DFT results

We ran r2SCAN+rVV10 on SrZrPt2Bi2 in R3m and found that its density of states within about 0.2 eV of the Fermi level is 0.106 states/eV per atom.
We ran DFT-PBE on CoPt₃Si₄ in Pm (+4.5% shear strain between [010] and [001]) and found that its density of states within about 0.2 eV of the Fermi level is 0.292 states/eV per atom, its energy relative to the unstrained cell is 9.543 meV/atom and its shear stress is 4.623 GPa.
When Tl₂SbBi in P4̄m2 is calculated with MS2, the density of states within about 0.2 eV of the Fermi level is 0.154 states/eV per atom and the mean Fermi velocity is 5.673 10⁵ m/s.
When LiAg in P3m1 is calculated with SCAN, the density of states within about 0.2 eV of the Fermi level is 0.325 states/eV per atom and the mean Fermi velocity is 10.12 10⁵ m/s.
We ran DFT (LDA) on TaReSe₄ in P6̄m2 (at 2 GPa) and found that its density of states within about 0.2 eV of the Fermi level is 0.719 states/eV per atom.
We ran WC on PbSiGe₂ in R3m (+2.4% uniaxial strain along [0001], other dimensions held) and found that its density of states within about 0.2 eV of the Fermi level is 0.166 states/eV per atom and its mean Fermi velocity is 6.588 10⁵ m/s.
When Hf2WMoN4 in C2/m (at 4.5 GPa) is calculated with AM05, the density of states within about 0.2 eV of the Fermi level is 0.242 states/eV per atom.
We ran DFT (LDA) on Ba₂NbSnO₆ in P4/mmm (remark: doubtful) and found that its density of states within about 0.2 eV of the Fermi level is 0.251 states/eV per atom.
When SnSb (tin antimonide) in P6̄m2 is calculated with DFT-PBE, the density of states within about 0.2 eV of the Fermi level is 0.559 states/eV per atom.
When InAlAsSb in R3m (on the lattice of GaAlAsSb) is calculated with PBE+D3, the density of states within about 0.2 eV of the Fermi level is 0.046 states/eV per atom.
When SnPtSe₄ in C2/m (+2.4% biaxial strain in the (100) plane) is calculated with r2SCAN+D3(BJ)-ATM, the density of states within about 0.2 eV of the Fermi level is 0.148 states/eV per atom.
We ran DFT-r2SCAN on K₂WF₄Cl₂ in P4/mmm and found that its density of states within about 0.2 eV of the Fermi level is 0.891 states/eV per atom.